Calculations on Mn3Cu in Pmmn (-0.75% uniaxial strain along [001]) with GGA-PBEsol (remark: doubtful) yield a lattice parameter along the a axis of 4.000 Å, a cell parameter along the b axis of 4.992 Å, a unit-cell parameter c of 4.248 Å, a ρ_calc of 8.943 g/cm³, an average nearest-neighbor distance of 2.440 Å and a shortest Mn–neighbor distance in the first coordination shell of 2.437 Å. With MACE-MPA-0 (machine-learned potential), we obtain for Sb2S3 (antimony trisulfide) in No. 167 (remark: doubtful: the cell is unstable against strain in DFT) a c11 of -4.20 GPa, a c12 of 32.58 GPa, a c13 of 15.81 GPa, a c33 of 28.79 GPa and a c44 of -1.66 GPa. With BLYP, we obtain for GaFe3Mg2 in No. 166 (remark: doubtful: it includes the strain energy of another functional's geometry) a heat of formation of 0.00 eV/atom. Calculations on Rb2PtF5 in P4/mmm with r²SCAN yield a heat of formation of -2.29 eV/atom. With HSE, we obtain for Li2SiF6 (lithium hexafluorosilicate) in No. 150 (on the lattice of Li2GeF6) a theoretical band gap of 10.62 eV. Calculations on WC-type vanadium carbide with r²SCAN yield a longitudinal wave velocity of the polycrystalline aggregate of 9.442 km s⁻¹, a transverse wave speed cT in a polycrystalline solid of 5.340 km s⁻¹ and a Debye temperature (elastic) of 842.0 K. With B1WC, we obtain for Al3Ga2NP4 in No. 160 a theoretical band gap of 1.17 eV. With DFT-LDA, we obtain for AlIr2Sc in No. 225 a mean atomic volume of 14.4 A^3/atom. Calculations on InAg2AsSe4 in No. 82 with SevenNet-0+D3(BJ) (machine-learned potential) yield a heat of formation of -0.17 eV/atom. With HSE, we obtain for Zn2Si2P3Sb in C2 a ρ_calc of 3.979 g/cm³, an average nearest-neighbor distance of 2.325 Å, a lattice parameter along the a axis of 12.06 Å, a cell parameter along the b axis of 5.546 Å, a unit-cell parameter c of 5.601 Å and a β (conventional cell) of 116.6 degrees. With HSE, we obtain for LaFeSe3 in Pnma (spins alternating (010) planes) a largest local spin magnetic moment μ_spin of 3.847 Bohr magnetons. Calculations on PdFe2Ti3 in No. 123 (+1% biaxial strain in the (001) plane) with GGA-PBEsol yield a mean atomic volume of 13.4 A^3/atom.